Simulation summary

amorphous InGaZnO4 (cooled at 270 K/ps), O atom (bonded to 1 In and 2 Ga; 3.01 Å from the defect) at an O vacancy holding one H (charge +1; as H on metal; the missing O was bonded to 1 In, 1 Ga and 2 Zn; nearest metals Ga at 1.9 Å, Zn at 2.4 Å, Zn at 2.5 Å, In at 2.8 Å and Ga at 3.3 Å) / r2SCAN (remark: such values missed their lab check; a learned potential made the glass) / quadrupole coupling C_Q of ¹⁷O: 5.09 MHz / field-gradient asymmetry η: 0.57